* α-cristobalite SiO2(101) with 4.9 single silanols per nm², band of the antisymmetric deformation of CH3 bonded to Si (6 modes per cell) at the reacting site before the step O-SiMe3* + ZrCl4 → O-ZrCl3* + SiMe3Cl (earlier: SiMe3(NMe2) binds at O-H and loses NMe2 as HNMe2), 1.6 nm² cell: PBEsol (remark: such values missed their lab check in r2SCAN+rVV10) intensity-weighted band centre (harmonic) 1388 cm^-1